Simulation summary

[DFT (r2SCAN)] Ag8Ru8O27 [P-4m2, tetragonal], neutral oxygen monovacancy: vacancy-induced change in total magnetic moment = 0.00 μB
[DFT (r2SCAN)] W2GaB2 [Pmmn], neutral Ga vacancy: vacancy-induced change in total magnetic moment = 0.00 μB
[DFT (r2SCAN)] 4H-BaRuO3 [P63/mmc], neutral O vacancy: vacancy-induced change in total magnetic moment = 0.00 μB
[DFT (r2SCAN)] TaNi13Pd2Al4 [C2/m, monoclinic], neutral aluminum monovacancy: vacancy-induced change in total magnetic moment = 1.96 μB
[DFT (r2SCAN)] Hf3Pt3In2Sb [Imm2, orthorhombic], neutral indium monovacancy: vacancy-induced change in total magnetic moment = 0.00 μB